Calculated properties

Within r²SCAN+rVV10, Na4Ca2SnP4 (Cc, #9) is found to have an electron DOS effective mass of 0.32 mₑ, a conduction-band effective DOS at 300 K of 4.5e+18 cm⁻³, a CB1–CB2 separation of 0.91 eV, a hole effective mass of 0.59 mₑ, an effective hole mass for density of states calculations of 0.76 mₑ and a valence band effective density of states Nv at 300 K of 1.7e+19 cm⁻³.
Within r²SCAN, Y2CuGe4O12 (P-1, #2) is found to have an electron DOS effective mass of 7.1 mₑ, a conduction-band effective DOS at 300 K of 4.8e+20 cm⁻³, an E(next same-spin CB) − E(lowest CB) of 1.50 eV, an energy separation to the opposite-spin conduction band minimum of 1.45 eV, a hole effective mass of 3.9 mₑ and an effective hole mass for density of states calculations of 4.1 mₑ.
Within r²SCAN, LiCa3Si2N5 (C2/c, #15) is found to have an electron DOS effective mass of 1.7 mₑ, a conduction-band effective DOS at 300 K of 5.5e+19 cm⁻³, a CB1–CB2 separation of 0.03 eV, a hole effective mass of 1.7 mₑ, an effective hole mass for density of states calculations of 1.9 mₑ and a valence band effective density of states Nv at 300 K of 6.6e+19 cm⁻³.
Within r²SCAN+rVV10, K2AgPS4 (P-1, #2) is found to have an electron DOS effective mass of 2.1 mₑ, a conduction-band effective DOS at 300 K of 7.4e+19 cm⁻³, a CB1–CB2 separation of 0.15 eV, a hole effective mass of 1.6 mₑ, an effective hole mass for density of states calculations of 2.2 mₑ and a valence band effective density of states Nv at 300 K of 8.3e+19 cm⁻³.
Within r²SCAN, Th3PN3 (R-3, #148) is found to have an electron DOS effective mass of 0.46 mₑ, a conduction-band effective DOS at 300 K of 7.9e+18 cm⁻³, a CB1–CB2 separation of 0.66 eV, a hole effective mass of 1.3 mₑ, an effective hole mass for density of states calculations of 4.8 mₑ and a valence band effective density of states Nv at 300 K of 2.6e+20 cm⁻³.
Within r²SCAN+U, CsK2UF8 (I4/mmm, #139) is found to have an electron DOS effective mass of 25 mₑ, a conduction-band effective DOS at 300 K of 3.1e+21 cm⁻³, an E(next same-spin CB) − E(lowest CB) of 0.00 eV, an energy separation to the opposite-spin conduction band minimum of 0.72 eV, an effective hole mass for density of states calculations of 25 mₑ and a valence band effective density of states Nv at 300 K of 3.1e+21 cm⁻³.
Sr2Zn(SeO3)3 (P-1, #2) was studied in r²SCAN, where its electron DOS effective mass equals 5.2 mₑ, its conduction-band effective DOS at 300 K equals 3e+20 cm⁻³, its CB1–CB2 separation equals 0.11 eV, its hole effective mass equals 6.9 mₑ, its effective hole mass for density of states calculations equals 7.1 mₑ and its valence band effective density of states Nv at 300 K equals 4.8e+20 cm⁻³.
Within r²SCAN, RbCr5S8 (C2/m, #12) is found to have an electron DOS effective mass of 2.6 mₑ, a conduction-band effective DOS at 300 K of 1e+20 cm⁻³, an E(next same-spin CB) − E(lowest CB) of 0.09 eV, a hole effective mass of 1.7 mₑ, an effective hole mass for density of states calculations of 3.8 mₑ and a valence band effective density of states Nv at 300 K of 1.9e+20 cm⁻³.